First-principles data

compound & symmetry & system & expt. & method & result \\
\hline
PtAg3 & Pm-3m & (111) surface, 4.6 Å film & - & MACE-MPA-0 (machine-learned potential) & surface energy 0.86 J/m² \\
VTiO₄ & Pnc2 & - & - & GGA-PBEsol & enthalpy of formation -2.77 eV per atom \\
CrRbKF₆ & F-43m & - & - & GGA-PBEsol & magnetic moment per atom 0.22 Bohr magnetons per atom \\
akdalaite (HAl₅O₈) & - & Zn-on-Al substitution (site 1 of 3), 1 in 10 & - & r²SCAN & net μ_spin per cell 1 μ_B; maximum local spin moment 0.227 μ_B \\
(101)-oriented gamma-titanium aluminide surface & P4/mmm & 9.2 Å film & bulk TiAl (phase not stated): band gap = 0 eV (metallic, no gap) & GGA-PBEsol & computed band-gap energy 0.00 eV \\
(110)-oriented zinc blende indium arsenide surface & - & 17.2 Å film & electron affinity = 4.9 eV (single crystal, (110) face, photoelectric threshold minus gap) & AM05 & electron affinity 4.35 eV \\
Ga3Al3P2As4 & P3m1 & - & - & PET-MAD-S 1.6 (machine-learned potential) & bulk elastic modulus 71 GPa \\
Sb4S3Te3 & Cm & - & - & GGA-PBEsol & mean atomic volume 27.8 A^3/atom \\